First-principles data

DFT (r2SCAN) run on Rb2NaScF6 [Fm-3m] finished: mean Bader charge (Rb) = 0.91 e, mean Bader charge (Na) = 0.90 e, mean Bader charge (Sc) = 2.22 e, mean Bader charge (F) = -0.82 e